{"compound": "AgAu2GeTe4", "space_group": "I-42m", "method": "r2SCAN+rVV10", "Fermi-level DOS projected onto Ag 4d orbitals (per eV per Ag atom)": 0.16, "Fermi-level DOS projected onto Au 5d orbitals (per eV per Au atom)": 0.35, "Fermi-level DOS projected onto Ge 4s orbitals (per eV per Ge atom)": 0.015, "Fermi-level DOS projected onto Ge 4p orbitals (per eV per Ge atom)": 0.065, "Fermi-level DOS projected onto Te 5s orbitals (per eV per Te atom)": 0.007, "Fermi-level DOS projected onto Te 5p orbitals (per eV per Te atom)": 0.71}